{"compound": "IrCr₈", "space_group": "I4/mmm, no. 139", "method": "rSCAN", "D(E) averaged from about 0.2 eV below to about 0.2 eV above E_F [states/eV per atom]": 0.930}